{"formula": "Mn3AsCl2Br", "sg": "Pm", "xc": "r2SCAN", "DOS within ~0.2 eV of EF [states/eV per atom]": 0.518, "spin polarization near EF [%]": -81.99, "highest spin magnetic moment among all atomic sites [Bohr magnetons]": 4.457}
{"formula": "Al3CoW2", "sg": "R-3m", "case": "+3% biaxial strain in the (0001) plane", "xc": "MGGAC", "DOS within ~0.2 eV of EF [states/eV per atom]": 0.294}